First-principles data

Mg₂IrSi₂ in P4/mbm; DFT-r2SCAN; unscreened Drude plasma energy: 3.99 eV; lowest principal unscreened plasma frequency: 3.48 eV; lowest plasmon energy: 16.88 eV; interband threshold energy Eib: 0.76 eV; αs (opaque sample): 56 %; T_lum (film thickness 10 nm): 32 %
La₂Pt₄Ga₃Sn in P4̄m2; DFT-r2SCAN; unscreened Drude plasma energy: 4.37 eV; lowest principal unscreened plasma frequency: 2.75 eV; lowest plasmon energy: 13.18 eV; −Re(ε)/Im(ε) at a wavelength of 633 nm: 0.42; αs (opaque sample): 38 %; T_lum (film thickness 10 nm): 33 %
Ca2Pd2Au15 in R-3m; DFT-r2SCAN; unscreened Drude plasma energy: 5.54 eV; lowest principal unscreened plasma frequency: 5.09 eV; −Re(ε)/Im(ε) at a wavelength of 633 nm: 0.61; αs (opaque sample): 34 %; T_lum (film thickness 10 nm): 34 %; hyperbolic bandwidth: 0.00 eV
Y₄Pd₂In₅ in P2/m; DFT-r2SCAN; unscreened Drude plasma energy: 3.82 eV; lowest principal unscreened plasma frequency: 3.00 eV; lowest plasmon energy: 12.36 eV; −Re(ε)/Im(ε) at a wavelength of 633 nm: 0.24; αs (opaque sample): 38 %; T_lum (film thickness 10 nm): 30 %